Simulation summary

[r²SCAN] Si0.8Al0.2O1.707N0.129 glass (remark: a learned potential made the glass): formation energy = -2.771 eV/atom
[r2SCAN+rVV10] amorphous Ti91Ta9 oxide (remark: a learned potential made the glass): Cahill-Pohl minimum thermal conductivity at 300 K = 1.1 W/(m K), Cahill-Pohl minimum thermal conductivity at high temperature = 1.3 W/(m K), longitudinal speed of sound = 5.80 km/s, transverse speed of sound = 3.15 km/s
[r2SCAN+rVV10] 40.8Nb2O5-59.2SiO2 glass (mol%) (remark: a learned potential made the glass; the cells have voids): Cahill-Pohl minimum thermal conductivity at 300 K = 0.82 W/(m K), Cahill-Pohl minimum thermal conductivity at high temperature = 0.90 W/(m K), longitudinal speed of sound = 4.61 km/s, transverse speed of sound = 2.66 km/s
[r2SCAN+rVV10] Ge14Te86 glass (remark: a learned potential made the glass; this method failed its lab check; its conductivities tend to be low): Allen-Feldman thermal conductivity (100 K) = 0.123 W/(m K), Allen-Feldman thermal conductivity (150 K) = 0.127 W/(m K), Allen-Feldman thermal conductivity (200 K) = 0.129 W/(m K), Allen-Feldman thermal conductivity (250 K) = 0.129 W/(m K), Allen-Feldman thermal conductivity (400 K) = 0.130 W/(m K), Allen-Feldman thermal conductivity (500 K) = 0.130 W/(m K)
[HSE] Ti33.33O66.67 glass, F atom occupying an O site (FO) (remark: this method missed its lab check; a learned potential made the glass): standard deviation over sites of the vertical level above valence band (charge 0 to +1) = 0.20 eV
[r2SCAN+rVV10] 19In2O3-33.3SnO2-23.8ZnO-23.8ZrO2 glass (mol%) (remark: a learned potential made the glass): Cahill-Pohl minimum thermal conductivity at 300 K = 0.95 W/(m K), Cahill-Pohl minimum thermal conductivity at high temperature = 1.1 W/(m K), longitudinal speed of sound = 5.16 km/s, transverse speed of sound = 2.68 km/s
[HSE] Te33.33O66.67 glass, W atom occupying a Te site (WTe) (remark: this method missed its lab check; a learned potential made the glass): standard deviation over sites of the vertical level above valence band (charge +1 to +2) = 0.11 eV
[r2SCAN+rVV10] 71.8SnO2-25Al2O3-3.2In2O3 glass (mol%) (remark: a learned potential made the glass): Cahill-Pohl minimum thermal conductivity at 300 K = 1.1 W/(m K), Cahill-Pohl minimum thermal conductivity at high temperature = 1.3 W/(m K), longitudinal speed of sound = 5.95 km/s, transverse speed of sound = 3.20 km/s